DFT results

HfO2(-111) (monoclinic, chlorinated, terminal Cl 2.3/nm², bridging Cl 6.9/nm²), reaction Cl* + Hf(MeCp)2Me(OMe) → OMe* + Hf(MeCp)2MeCl (Hf(MeCp)2Me(OMe) = methoxo(methyl)bis(methylcyclopentadienyl)hafnium), simulation cell cross-section 1.31 nm² by ωB97M-V//r²SCAN+rVV10 (remark: not checked against measurements; includes the strain of a crowded layer) -> energy change of reaction from isolated reactants to adsorbed products -1.08 eV, ΔE_rxn (separated reactants → separated products) -0.35 eV, reaction energy for desorption of the gaseous product 0.74 eV